DFT results

Q: What does GFN1-xTB (tight binding) give for γ-CuCl?
A: The G_VRH is 12.63 GPa, the isotropic Young's modulus in the Voigt–Reuss–Hill (VRH) scheme is 35.40 GPa, the elastic stiffness coefficient c11 is 69.53 GPa, the elastic stiffness coefficient c12 is 54.81 GPa and the elastic stiffness coefficient c44 is 18.14 GPa.
Experimentally, CuCl (F-43m) has a shear modulus of 8.9 GPa, a Young's modulus of 24.8 GPa, a C11 of 45.4 GPa (sphalerite), a C12 of 36.3 GPa (cubic, single crystal, 298 K) and a C44 of 13.6 GPa (cubic, single crystal, 298 K).

Q: What does MACE-MPA-0 (machine-learned potential) give for Sr2HfSnO6 (C2/m)?
A: The G_VRH is 80.99 GPa, the isotropic Young's modulus in the Voigt–Reuss–Hill (VRH) scheme is 205.9 GPa, the Poisson's ratio from the Hill-averaged bulk and shear moduli is 0.271, the longitudinal wave speed cL in a polycrystal is 6.135 km/s, the isotropic aggregate VS is 3.437 km/s and the Debye temperature ΘD from the average sound velocity is 475.2 K.